At the DFT-PBEsol level, SrTlO6Cl (P312, #149) shows a mean electron mass of 0.44 electron masses.
According to DFT-r2SCAN, In3Al2P3As2 (R3m, #160) (-1.2% (0001) biaxial strain) has a mean electron mass of 0.11 electron masses.
At the HISS level, C10H8N2S (P-1, #2) (at p = 4.5 GPa) shows a mean electron mass of 2.16 electron masses.
At the DFT-r2SCAN level, half-Heusler TiPtGe (+1.5% strain applied along the [110] axis) (remark: doubtful) shows a mean electron mass of 0.57 electron masses.
According to rVV10, C7H6N4O (P-1, #2) (remark: doubtful) has a mean electron mass of 5.94 electron masses.
According to DFT-r2SCAN, K2PdO2 (Cmc2_1, #36) (remark: doubtful) has a mean electron mass of 2.19 electron masses.
According to DFT-PBEsol, Os2As2TeSe (P-1, #2) (remark: doubtful) has a mean electron mass of 0.56 electron masses.
According to LAK, LiAlSiGeO6 (P2, #3) (-0.5% (010) biaxial strain) has a mean electron mass of 0.51 electron masses.
According to DFT (LDA), ScSb3Se4Te2 (Cm, #8) (uniaxial strain ∥ [010]: -3%, transverse dimensions constant) has a mean electron mass of 0.29 electron masses.
At the DFT (LDA) level, C7H10O5 (P2_1, #4) (at p = 3 GPa) shows a mean electron mass of 3.77 electron masses.
At the DFT-r2SCAN level, delafossite LaCuO2 (R-3m, #166) (-0.8% (10-10) biaxial strain) shows a mean electron mass of 0.72 electron masses.
At the DFT (LDA) level, CCl3F3Si (C2/m, #12) shows a mean electron mass of 1.26 electron masses.
At the DFT-PBEsol level, Cd5Be3S7Te (Cm, #8) (-3% strain applied along the [010] axis) shows a mean electron mass of 0.19 electron masses.
At the HSE06+D3 level, C3IN (P2_1/m, #11) shows a mean electron mass of 0.82 electron masses.
According to HSE06+D3, C4H5Br3O3 (P-1, #2) (at p = 6 GPa) has a mean electron mass of 1.15 electron masses.
According to DFT-r2SCAN, SrZn7O8 (P3m1, #156) (constrained to the CaZn7O8 lattice) has a mean electron mass of 0.22 electron masses.